{"formula": "am-SiO₂ with a surface OH concentration of 4.1 per nm²", "case": "C atom (in a molecule with no bond to the surface; bonded to H and 2 C; one of 5 alike) of intact adsorbed SiPh(OMe)3, surface coverage 0.69 nm⁻²", "xc": "r2SCAN ΔSCF on r2SCAN+rVV10 geometries", "remark": "not checked against measurements; one small patch, and a learned potential made the glass; the surface is metastable, as it has a lower form", "core-level C 1s binding-energy shift (relative to C bonded to H and 2 C in gaseous SiPh(OMe)3, a mean over 5 such atoms) [eV]": -0.51, "initial-state part of the C 1s shift (relative to C bonded to H and 2 C in gaseous SiPh(OMe)3, a mean over 5 such atoms) [eV]": 0.28, "final-state (screening) part of the C 1s shift (relative to C bonded to H and 2 C in gaseous SiPh(OMe)3, a mean over 5 such atoms) [eV]": -0.79}
{"formula": "am-HfO₂ with a surface OH concentration of 6.7 per nm²", "case": "C atom (bonded to 3 H and Si; one of 3 alike) of intact adsorbed SiMe3F, surface coverage 0.84 nm⁻²", "xc": "HSE06 ΔSCF on r2SCAN+rVV10 geometries", "remark": "not checked against measurements; one small patch, and a learned potential made the glass", "core-level C 1s binding-energy shift (relative to C bonded to 3 H and Si in gaseous SiMe3F) [eV]": -0.81}